Computed values

We ran PBEsol (partly with r2SCAN force constants) + T-matrix and Boltzmann transport on substitutional Mn on the Ga site (Mn(Ga)) in IGZO [R3m] (ordered structure, neutral defect with 4 unpaired electrons, defect concentration 1×10²⁰ cm⁻³, T = 300 K, RTA) (remark: the same calculation in r2SCAN missed its lab check; leaves out scattering by the defect's spin or reorientation; the real, disordered material conducts heat much less well) and found that its frequency at which the cumulative κL reaches 50% of its total is 1.7 THz and its phonon mean free path ℓ at which the normalised accumulated κ is 50% is 160 nm.